Task: estimate the HISS result for AlLa<sub>2</sub>Y [I-4m2].
Answer: calculated band gap 0.00 eV

Q: What does LDA+U give for Ba<sub>2</sub>AuO<sub>2</sub>Cl [R-3m]?
A: The calculated band gap is 2.42 eV.

Q: What does HSE06 give for TiMnCoSn [F-43m] (+3% biaxial strain in the (001) plane) (remark: doubtful)?
A: The calculated band gap is 0.78 eV.

Q: What does evGW0@r²SCAN give for MgZn2S3 [I-4m2] (+1.5% shear strain between [001] and [110])?
A: The calculated band gap is 4.14 eV.